First-principles data

AsSb$_{2}$Te$_{6}$Tl$_{3}$ (C2/m, monoclinic) / r2SCAN+rVV10 / enthalpy of formation -0.20 eV/atom
Li$_{4}$MoNiO$_{6}$ (C2, monoclinic) / r2SCAN+U / enthalpy of formation -2.05 eV/atom
C$_{7}$H$_{16}$F$_{3}$NO$_{3}$S (P$\bar{1}$, triclinic) / r2SCAN+rVV10 / enthalpy of formation -0.59 eV/atom
AgBrSeSr (R$\bar{3}$m, rhombohedral) / r2SCAN+rVV10 / enthalpy of formation -1.52 eV/atom
H$_{4}$K$_{2}$Pd (I4/mmm, tetragonal) / r2SCAN / enthalpy of formation -0.36 eV/atom
MoNbSe$_{4}$ (P$\bar{6}$m2, hexagonal) / r2SCAN+rVV10 / enthalpy of formation -0.86 eV/atom
C$_{16}$H$_{14}$O$_{10}$ (P$\bar{1}$, triclinic) / r2SCAN+rVV10 / enthalpy of formation -0.58 eV/atom
AgF$_{6}$SrZn (C2/c, monoclinic) / r2SCAN / enthalpy of formation -2.66 eV/atom
Y2RhB10 (Pbam) / r2SCAN / enthalpy of formation -0.59 eV/atom
Ga$_{3}$Pd$_{5}$ (Cmmm, orthorhombic) / r2SCAN / enthalpy of formation -0.62 eV/atom
Pd$_{2}$RhV$_{2}$ (I4/mmm, tetragonal) / r2SCAN / enthalpy of formation -0.34 eV/atom
Er4Po3S4 (C2/m) / r2SCAN+rVV10 / enthalpy of formation -1.88 eV/atom
Cu$_{9}$Pd$_{2}$Pt (P4/mmm, tetragonal) / r2SCAN / enthalpy of formation -0.12 eV/atom
BPd$_{6}$Sc$_{2}$ (Fm$\bar{3}$m, cubic) / r2SCAN / enthalpy of formation -0.80 eV/atom
Ca$_{3}$O$_{7}$Ti$_{2}$ (Pbcn, orthorhombic) / r2SCAN / enthalpy of formation -3.40 eV/atom; vs experiment: Ca3O7Ti2 (Cmc21): formation enthalpy = -3950.5 kJ/mol, or -3.412 eV/atom (298 K)
Sr2Zn4GaAl3 (P-4m2) / r2SCAN / enthalpy of formation -0.30 eV/atom